Relaxed structures from a DFT study of the reaction Al(CH3)2Cl* → Al(CH3)2* + Cl* on Al-terminated θ-CuAl2(001) precovered with 8.2 Cl per nm²

They can include metastable forms and reference structures, such as a clean host or a free molecule. Learned potentials proposed many of the starting structures, and made any amorphous part.

A slab (Al64Cl12Cu24), relaxed in rev-vdW-DF2 with the first 48 atoms held:
100
Lattice="12.0884 0 0 0 12.0884 0 0 0 25" pbc="T T F"
Al 3.979 0.957 6
Al 10.023 0.957 6
Al 0.957 2.065 6
Al 7.001 2.065 6
Al 5.088 3.979 6
Al 11.132 3.979 6
Al 2.065 5.088 6
Al 8.11 5.088 6
Al 3.979 7.001 6
Al 10.023 7.001 6
Al 0.957 8.11 6
Al 7.001 8.11 6
Al 5.088 10.023 6
Al 11.132 10.023 6
Al 2.065 11.132 6
Al 8.11 11.132 6
Cu 0 0 7.218
Cu 6.044 0 7.218
Cu 3.022 3.022 7.218
Cu 9.066 3.022 7.218
Cu 0 6.044 7.218
Cu 6.044 6.044 7.218
Cu 3.022 9.066 7.218
Cu 9.066 9.066 7.218
Al 2.065 0.957 8.435
Al 8.11 0.957 8.435
Al 5.088 2.065 8.435
Al 11.132 2.065 8.435
Al 0.957 3.979 8.435
Al 7.001 3.979 8.435
Al 3.979 5.088 8.435
Al 10.023 5.088 8.435
Al 2.065 7.001 8.435
Al 8.11 7.001 8.435
Al 5.088 8.11 8.435
Al 11.132 8.11 8.435
Al 0.957 10.023 8.435
Al 7.001 10.023 8.435
Al 3.979 11.132 8.435
Al 10.023 11.132 8.435
Cu 0 0 9.653
Cu 6.044 0 9.653
Cu 3.022 3.022 9.653
Cu 9.066 3.022 9.653
Cu 0 6.044 9.653
Cu 6.044 6.044 9.653
Cu 3.022 9.066 9.653
Cu 9.066 9.066 9.653
Al 5.106 3.94 10.721
Al 2.077 11.146 10.749
Al 3.962 0.936 10.796
Al 10 0.884 10.803
Al 11.185 3.933 10.812
Al 2.132 5.114 10.816
Al 8.122 5.096 10.844
Al 10.049 7.029 10.834
Al 0.952 8.13 10.834
Al 6.954 8.164 10.766
Al 11.141 10.007 10.832
Al 0.961 2.029 10.933
Al 6.99 2.07 10.856
Al 3.985 7.036 10.933
Al 5.053 10.061 10.923
Al 8.078 11.126 10.916
Cu 5.996 0.043 12.112
Cu 3.013 2.941 12.079
Cu 9.067 2.926 12.094
Cu 0.091 6.068 12.111
Cu 2.989 9.12 12.12
Cu 9.095 9.105 12.13
Cu 0.034 12.031 12.132
Cu 5.998 6.032 12.168
Al 9.993 5.061 13.035
Al 8.056 7.013 13.082
Al 7.001 3.96 13.228
Al 10.935 1.817 13.259
Al 1.269 4.225 13.299
Al 4.323 4.62 13.302
Al 5.133 8.156 13.265
Al 7.003 10.042 13.264
Al 2.08 1.01 13.395
Al 4.937 1.933 13.384
Al 1.389 10.427 13.437
Al 4.069 11.139 13.42
Al 7.754 1.261 13.524
Al 1.804 7.391 13.512
Al 10.455 10.688 13.55
Al 10.706 7.622 13.641
Cl 11.507 3.67 14.739
Cl 3.707 7.481 14.994
Cl 7.595 11.558 15.022
Cl 10.495 0.472 15.075
Cl 2.744 4.575 15.07
Cl 7.882 3.023 15.248
Cl 0.36 7.063 15.307
Cl 1.558 1.47 15.441
Cl 10.096 9.224 15.352
Cl 4.846 1.837 15.546
Cl 4.536 10.584 15.468
Cl 1.149 10.219 15.558
